Computed values

Formula  System  Functional  Remark  Isotropic 181Ta hyperfine parameter at the most spin-polarized atom in charge state 0 [MHz]
Ta on Hf's site near the interface of monoclinic HfO2(001) on amorphous SiO2  in monoclinic HfO2, 1.0 Å from interface 2, at a 7-O coordinated site  HSE  one site in one model; this method missed its lab check  -360.5